According to r2SCAN+rVV10, the etch step (*Si)SiF3 + HF(g) + H2O(g) → *SiH + H2O(g) + SiF4(g) (HF breaking the last Si-Si back bond, with H2O as the proton's relay; once the site has reacted with 2 HF) on Si(111):H with one H per top Si (simulation cell with a 1.15 nm² cross-section parallel to the surface) (remark: the product probably lies well above its usual form) has a zero-point contribution to the reaction energy with reactants and products both at infinite separation of 0.03 eV.